GeSiCSn (#25), (010) face, 13.2 Å thick film / DFT-HSE06 / theoretical band-gap energy: 0.00 eV
TiS2 (I41/amd), Sn substituting for Ti, 1 in 8 / optB88-vdW (remark: doubtful: it includes the strain energy of another functional's geometry) / substitution energy: 3.55 eV
Gd3SbO3 (#12), Ba_Gd (site 2 of 3), 8.33% Ba substitution / DFT-r2SCAN (remark: not the ground state; doubtful: the k-mesh, or the interpolation on it, may be too coarse) / net magnetic moment of the simulation cell (spin only): 77 Bohr magnetons
In3Al5PAs7 (#8), Ge_Al (site 2 of 5), sublattice concentration 1/15 / DFT-PBEsol / substitution energy: 1.45 eV